First-principles data

crystal, space group, system, theory, remark, result
gaseous SnH3(SMe), -, name: trihydrido(methanethiolato)tin, ωB97X-D3(BJ), -, Sn–H distance (center to ligand) 1.696 Å; tin–sulfur distance 2.374 Å; minimum H-Sn-H angle 109 deg; max. bond angle H-Sn-H 111 deg; smallest H–Sn–S bond angle 108 deg; max. bond angle H-Sn-S 109 deg
"initially bare α-quartz SiO2(0001), closed by siloxane bridges, after adsorbing 0.7 HCl per nm²", -, "reaction HCl(g) → HCl(surface, split or whole), 1.44 nm² cell", RPBE//r2SCAN+rVV10, "not checked against measurements; a rebuilt layer, which a real surface needn't reach", mean energy change of the reaction on going from zero to this coverage -0.68 eV
wurtzite-structure GaN with 41.7% of its cation sites occupied by Sc, -, "(0001) growth plane, -3% biaxial strain, disorder represented by a single quasi-random Ga₂₈Sc₂₀N₄₈ supercell", DFT (PBEsol), not checked against measurements, "thickness-extensional coupling factor squared, k_t² 2.4 %"
amorphous phase of In-Ga-Zn-O with 2:1:3 cation stoichiometry, -, "O atom (bonded to 1 Ga and 2 Zn; to 1 In, 1 Ga and 1 Zn without the defect; 2.42 Å from the defect) at interstitial H (charge -1; as H on metal; nearest metals In at 1.7 Å, Ga at 2.6 Å, Zn at 2.7 Å, Ga at 2.8 Å and Zn at 3.1 Å)", LAK on r2SCAN geometries, such values missed their lab check; a learned potential made the glass; usually not the lowest form at this charge; includes a lasting rearrangement of the glass, ¹⁷O NMR quadrupolar coupling parameter C_Q 4.26 MHz
monoclinic hafnium(IV) oxide, -, "strontium–hydrogen defect pair (Sr_Hf–Hᵢ), spin-polarized, total moment 1 μB at charge state 0 and 0 μB at charge state -1", HSE06 hybrid DFT, one charge is never the lowest (negative U); the host also self-traps holes; such energies were too low in their lab check, optical ionization energy (vertical) for hole detrapping from charge 0 2.58 eV
rock salt AlN with Zn on 8.33% of the cation sites and V on 4.17% of the cation sites, -, "stress-free, one quasi-random Al42Zn4V2N48 cell", r2SCAN+rVV10, this method missed its lab check, energy relative to the wurtzite phase 347.7 meV per formula unit
monoclinic HfO₂(001) sandwiched between Ti₃AlC(001) electrodes, -, model's only O atom bonded to three Hf and one Ti in the monoclinic HfO2(001) in a stack, PBEsol on r2SCAN geometries, atoms' shifts narrowly missed their lab check; one small model of the interface; the stack's own moments are left out; the shift's zero is unsure by a few tenths of an eV, initial-state O 1s binding-energy shift (relative to the mean line 3 to 5.5 Å from the metal in the monoclinic HfO2(001)) -0.04 eV
β-Si₃N₄(0001) termination carrying 6.0 OH + 6.0 NH per nm², -, surface Si atom (bonded to 4 N; 2.8 Å below the surface's top heavy atom; one of 9 alike), HSE06 ΔSCF on r2SCAN+rVV10 geometries, "its lab check passed, but had no case like this; the surface is metastable, as it has a lower form", "Si 2p3/2 CEBE (vs. vacuum, calibrated to one measured line) 107.29 eV"
the aqueous cleavage of the Si-O bond of Si(CH3)3-OSiH3 (a cluster model of a low-k organosilicate) by HF with acetic acid, -, "3 further explicit waters, etchant at 1 mol/L, its parts already together, direct path with no adduct", PBE0-D3(BJ)/SMD//B3LYP-D4, this method missed its lab check, "Gibbs free energy of the reactant complex relative to the separated reactants at 25 °C 23.5 kJ/mol; Gibbs free energy of the transition state (Si–F formation, Si–O cleavage, 2 H transfers) relative to the separated reactants at 25 °C 98.0 kJ/mol; G_rel of the product complex (25 °C, reference: infinitely separated reactants) 16.0 kJ/mol"
orthorhombic scandium monosilicide, Cmcm, off-center substitutional Cl at the Sc site, DFT (PBEsol), not checked against measurements, "relative formation energy of Cl (most stable site = 0) under extreme Sc-rich conditions, at which a native defect forms at no energy cost 6.14 eV; relative formation energy of Cl (most stable site = 0) under extreme Si-rich conditions, at which a native defect forms at no energy cost 0.00 eV; formation energy relative to the most stable Cl site, at the midpoint of the chemical potential range 2.73 eV"
gaseous cyclo[C(CH2CH3)(SiI3)CHCHCHCH], -, 10 Pa in 100 Pa N₂, unimolecular rate theory on ωB97M(2)//PBE0-D3(BJ), the same calculation in ωB97M-V missed its lab check on main-group rates; faster routes may be missing, "log10 of an upper bound on the summed rates of all one-step unimolecular decomposition channels in s⁻¹ at 100 °C -18.9; log10 of an upper bound on the summed rates of all one-step unimolecular decomposition channels in s⁻¹ at 200 °C -10.5; log10 of an upper bound on the summed rates of all one-step unimolecular decomposition channels in s⁻¹ at 300 °C -5.0; log10 of an upper bound on the summed rates of all one-step unimolecular decomposition channels in s⁻¹ at 400 °C -1.2; conservative (lower-bound) decomposition temperature, total one-step unimolecular rate of 0.01 s⁻¹ 375 °C"
"Al-doped Si₃Ge (P-4m2, 2.08% of Si sites substituted, 7.5×10²⁰ cm⁻³)", -, "ordered alloy, periodic array of neutral dopants, site beside 2 Si and 2 Ge, at the undoped r2SCAN lattice, site symmetry mm2, no spin-orbit coupling", r2SCAN meta-GGA, "not checked against measurements; another form is close in energy, and other methods may prefer it", EV − EF (undoped host with the same number of holes in jellium) 0.284 eV
Ge–H oxidation in Ge(SiH₃)(OH)₂–H (SiGe model cluster) by HO₂⁻(aq), -, "+3 explicit H2O, 1 M etchant, 1-step oxidation", LC-ωPBE-D3(BJ)/SMD//B3LYP-D4, this method missed its lab check; the change with temperature is unreliable; ωB97M-V's barriers for Ge and SiGe are far above those from measured etch rates, common logarithm of the transition-state theory (TST) rate per bond per second in 1 molar etchant at 80 °C -7.3
silicon at the Σ7 (213̄0)[0001] symmetric tilt grain boundary in hcp ruthenium, -, 1 solute atom per 0.61 nm², r2SCAN meta-GGA, this method missed its lab check, "minimum segregation energy over all sites, relative to a substitutional site in bulk Ru (negative if bound) -1.37 eV"
amorphous phase of In-Ga-Zn-O with 4:2:3 cation stoichiometry, -, "Zn atom (neighbours O at 1.85, 1.90 and 1.95 Å; nearest metal Zn at 3.03 Å; 2.69 Å from the defect) at an O vacancy (charge +2; the missing O was bonded to 2 In, 1 Ga and 1 Zn; nearest metals Ga at 2.1 Å, In at 2.4 Å, In at 2.5 Å, Zn at 2.7 Å and In at 3.0 Å)", r2SCAN meta-GGA, "not checked against measurements; a learned potential made the glass; without the cell's charged background, about 0.2 eV higher per unit of positive charge; with the core hole its sign may differ", "initial-state ΔBE(Zn 1s) vs. the Zn mean in the defect-free film 0.57 eV; Zn 1s binding energy shift in the initial-state approximation, relative to the same atom without the defect 0.62 eV"
monoclinic gallium sesquioxide, -, "mercury substituting for gallium (Hg_Ga), Ga site surrounded by 6 O atoms averaging 2.00 Å away, m_tot(q = +1) = 2 μB, m_tot(q = 0) = 1 μB", HSE06 hybrid DFT, "the host also self-traps holes; such barriers missed their lab check, and real ones can be far lower", "classical activation energy for hole capture at charge 0, from the CC diagram 0.04 eV; activation barrier for capture of a hole at charge 0, Marcus model 0.03 eV"